Simulation summary

Formula  Space group  System  Method  Minimum optical phonon frequency ω<sub>min</sub> at the Γ point (imaginary modes negative) [cm⁻¹]
NO2  P-1  at 2 GPa  SevenNet-l3i5+D3(BJ) (machine-learned potential)  107.7